DFT results

With PBEsol, with HSE06's band energies, we obtain for 2H-MoS2 (P63/mmc) (carriers: holes) a mobility of holes along the most favourable axis, computed using full matrix elements of 500 cm²/(V s), a μh ⊥ c (tetragonal, trigonal or hexagonal) of 500 cm²/(V s), a μh along c (tetragonal, trigonal or hexagonal) of 240 cm²/(V s), a hole mobility weighted by the density-of-states effective mass to the power 3/2 of 250 cm²/(V s), a momentum scattering time of holes of 170 fs and a thermopower magnitude at a hole density of 10¹⁸ cm⁻³ from the same model of 400 μV K⁻¹.